Calculated properties

| formula | system | functional | remark | net GPC (Ir, 100 °C) [atoms/nm²] | net GPC (Ir, 200 °C) [atoms/nm²] |
|---|---|---|---|---|---|
| thermal (plasma-free) ALD of Ir on Ir(211), Ir(CH2CHCH2)3 + O2 chemistry | doses: 10 Pa for 2 s then 100 Pa for 10 s, with 5 s purges | a mean-field microkinetic model on RPBE//rev-vdW-DF2 (worse than guessing on published processes) | this model missed its lab check; every site acts as a step edge in the model; the precursor already loosens a ligand as it lands; the model has no sink for the precursor's carbon, so any that stays limits growth; etching, with solid C favoured; that may be false, as this functional puts deposition too far uphill; etching may be this functional's error | -0.22 | -7.8 |